First-principles data

Rh6CoPt2 in C2/m, #12 / PBEsol / density of states within about 0.2 eV of the Fermi level: 1.390 states/eV per atom / spin polarisation near the Fermi level: 6.03 % / shear modulus (Hill average): 148.9 GPa / Young's modulus (Hill average): 379.7 GPa / largest spin moment on one atom: 1.813 μB / Poisson's ratio (Hill average): 0.275
Sr2Cd11C13N26 in P-1, #2, two dopants in close proximity / PBEsol / interaction energy of the pair (negative for attraction): 0.028 eV